Crystal; System; Theory; Remark; Fermi level, counted upwards from the conduction band minimum, at which the ion takes two electrons and parts into a neutral O vacancy and a distant ion (charge +1) [eV]
substitutional fluorine impurity (F_O) in an amorphous oxide of Ga and Zn in the atomic ratio 1:1; O site originally coordinated by two Ga at 1.83 and 1.88 Å and one Zn at 1.99 Å; DD-PBE0; "a learned potential made the glass; not checked against measurements; one site in one model"; -0.28
fluorine substituting for oxygen in amorphous indium gallium zinc oxide (In:Ga:Zn = 5:1:6); original local environment of the O site: 2 Zn at 1.97 and 2.33 Å, 2 In at 2.05 and 2.12 Å; DFT (r2SCAN); "a learned potential made the glass; not checked against measurements; one site in one model; includes a lasting rearrangement of the glass"; 0.65
Cl on O's site in amorphous InGaZnO4 of low density (5.53 g/cm³); at an O site originally bonded to Ga at 1.81 Å, Ga at 1.90 Å, In at 2.14 Å; hybrid DFT (HSE06); "a learned potential made the glass; not checked against measurements; one site in one model"; 0.21
F on O's site in amorphous In2O3; at an O site originally bonded to In at 2.09 Å, In at 2.14 Å, In at 2.21 Å, In at 2.27 Å; hybrid DFT (HSE06); "a learned potential made the glass; not checked against measurements; one site in one model"; 0.86
fluorine substituting for oxygen in amorphous indium gallium zinc oxide (In:Ga:Zn = 3:2:1); O site with d(O–Zn) = 2.01 Å and d(O–In) = 2.04, 2.10 Å in the defect-free cell; DFT (r2SCAN); "a learned potential made the glass; not checked against measurements; one site in one model"; 0.72
fluorine substituting for oxygen in amorphous indium gallium zinc oxide (In:Ga:Zn = 1:4:1); O site originally coordinated by two Ga at 1.81 and 1.87 Å and one Zn at 1.94 Å; HSE06 (relaxed in HSE06); "a learned potential made the glass; not checked against measurements; one site in one model"; 0.22
F on O's site in amorphous In-Ga-Zn oxide (In:Ga:Zn = 4:2:3); at an O site originally bonded to Ga at 1.83 Å, Zn at 2.03 Å, In at 2.18 Å; HISS; "a learned potential made the glass; not checked against measurements; one site in one model"; 0.57
Cl on O's site in amorphous In-Ga-Zn oxide (In:Ga:Zn = 1:3:2); at an O site originally bonded to Ga at 1.84 Å, Ga at 1.85 Å, Zn at 1.99 Å; DFT (r2SCAN); "a learned potential made the glass; not checked against measurements; one site in one model"; 0.38
substitutional fluorine impurity (F_O) in an amorphous oxide of In and Ga in the atomic ratio 1:5; in place of an O atom that had three Ga nearest neighbors at 1.84, 1.84 and 1.92 Å; DD-PBE0; "a learned potential made the glass; not checked against measurements; one site in one model; it settled at another place or with other bonds; includes a lasting rearrangement of the glass"; -0.11
substitutional fluorine impurity (F_O) in an amorphous oxide of In and Zn in the atomic ratio 1:3; O site, d(O–Zn) = 1.93, 1.96, 2.19 Å and d(O–In) = 2.17 Å in the defect-free cell; HISS; "a learned potential made the glass; not checked against measurements; one site in one model"; 0.76
substitutional fluorine impurity (F_O) in an amorphous oxide of Ga and Zn in the atomic ratio 5:1; O site originally coordinated by two Ga at 1.81 and 1.84 Å and one Zn at 2.08 Å; hybrid DFT (HSE06); "a learned potential made the glass; not checked against measurements; one site in one model"; -0.32
substitutional fluorine impurity (F_O) in an amorphous oxide of Ga and Zn in the atomic ratio 1:5; 4-fold O site, pre-defect Zn–O distances 1.93/1.95/1.95/2.02 Å; DFT (r2SCAN); "a learned potential made the glass; not checked against measurements; one site in one model"; 0.16
F on O's site in amorphous In-Zn oxide (In:Zn = 1:1); at an O site originally bonded to Zn at 1.92 Å, Zn at 1.96 Å, Zn at 2.04 Å, In at 2.21 Å; HSE06 (relaxed in HSE06); "a learned potential made the glass; not checked against measurements; one site in one model; includes a lasting rearrangement of the glass"; 0.95
Cl on O's site in amorphous In-Ga-Zn oxide (In:Ga:Zn = 2:3:1); mean over sites; HSE06 (relaxed in HSE06); "a learned potential made the glass; not checked against measurements; the sites that gave a value needn't be typical"; 0.19
F_O in a-Ga2O3; in place of an O atom that had three Ga nearest neighbors at 1.82, 1.84 and 1.89 Å; DD-PBE0; "a learned potential made the glass; not checked against measurements; one site in one model"; -0.64
substitutional chlorine impurity (Cl_O) in an amorphous oxide of In and Ga in the atomic ratio 1:2; O site with d(O–Ga) = 1.82 Å and d(O–In) = 2.10, 2.21 Å in the defect-free cell; hybrid DFT (HSE06); "a learned potential made the glass; not checked against measurements; one site in one model"; 0.72
fluorine substituting for oxygen in amorphous indium gallium zinc oxide (In:Ga:Zn = 2:1:1); on O site, pre-defect bond distances to Ga/Zn/In = 1.84/1.86/2.14 Å; DD-PBE0; "a learned potential made the glass; not checked against measurements; one site in one model; includes a lasting rearrangement of the glass"; 0.41
chlorine substituting for oxygen in amorphous indium gallium zinc oxide (In:Ga:Zn = 1:1:4); O site with d(O–Ga) = 1.82 Å and d(O–Zn) = 1.90, 1.94 Å in the defect-free cell; DD-PBE0; "a learned potential made the glass; not checked against measurements; one site in one model"; 0.19
substitutional chlorine impurity (Cl_O) in an amorphous oxide of Ga and Zn in the atomic ratio 1:2; site-averaged; hybrid DFT (HSE06); "a learned potential made the glass; not checked against measurements"; 0.02
fluorine substituting for oxygen in amorphous indium gallium zinc oxide (In:Ga:Zn = 10:1:1); O site with d(O–Ga) = 1.87 Å and d(O–In) = 2.19, 2.31 Å in the defect-free cell; HISS; "a learned potential made the glass; not checked against measurements; one site in one model"; 0.98
substitutional chlorine impurity (Cl_O) in an amorphous oxide of In and Ga in the atomic ratio 1:1; site-averaged; HSE06 (relaxed in HSE06); "a learned potential made the glass; not checked against measurements; the sites that gave a value needn't be typical"; 0.63
fluorine substituting for oxygen in amorphous indium gallium zinc oxide (In:Ga:Zn = 1:1:2); O site, original bond lengths 1.83 Å (Ga) and 1.95, 1.97, 2.05 Å (Zn); HISS; "a learned potential made the glass; not checked against measurements; one site in one model"; 0.00
F on O's site in amorphous In-Zn oxide (In:Zn = 1:5); at an O site originally bonded to Zn at 1.96 Å, Zn at 1.98 Å, Zn at 2.00 Å, In at 2.23 Å; HISS; "a learned potential made the glass; not checked against measurements; one site in one model"; 0.76
substitutional fluorine impurity (F_O) in an amorphous oxide of In and Ga in the atomic ratio 2:1; site-averaged; hybrid DFT (HSE06); "a learned potential made the glass; not checked against measurements; the sites that gave a value needn't be typical; some of the neutral vacancies are shallow in r2SCAN, and may ionise in a larger cell"; 0.94
F on O's site in amorphous In-Ga-Zn oxide (In:Ga:Zn = 1:3:6); at an O site originally bonded to Ga at 1.79 Å, Zn at 1.90 Å, Zn at 2.00 Å; HSE06 (relaxed in HSE06); "a learned potential made the glass; not checked against measurements; one site in one model; may include the glass's own relaxation; a lower form of another sort isn't counted"; 0.08
F on O's site in amorphous In-Zn oxide (In:Zn = 1:2); at an O site originally bonded to Zn at 1.88 Å, In at 2.03 Å, In at 2.05 Å; DD-PBE0; "a learned potential made the glass; not checked against measurements; one site in one model"; 0.08
substitutional fluorine impurity (F_O) in an amorphous oxide of In and Zn in the atomic ratio 2:1; O site, original bond lengths 1.98 Å (Zn) and 2.12, 2.12, 2.59 Å (In); DFT (r2SCAN); "a learned potential made the glass; not checked against measurements; one site in one model"; 1.53
substitutional chlorine impurity (Cl_O) in an amorphous oxide of In and Zn in the atomic ratio 5:1; O site with d(O–Zn) = 1.90 Å and d(O–In) = 2.09, 2.22 Å in the defect-free cell; HSE06 (relaxed in HSE06); "a learned potential made the glass; not checked against measurements; one site in one model"; 1.91
fluorine substituting for oxygen in amorphous indium gallium zinc oxide (In:Ga:Zn = 3:1:1); in place of an O atom that had three In nearest neighbors at 2.06, 2.06 and 2.17 Å; hybrid DFT (HSE06); "a learned potential made the glass; not checked against measurements; one site in one model; it settled at another place or with other bonds; includes a lasting rearrangement of the glass"; 0.57